| Compound | Space group | Theory | Average volume per atom [Å³/atom] |
|---|---|---|---|
| BaFNaTe | P4/nmm | optB88-vdW | 28 |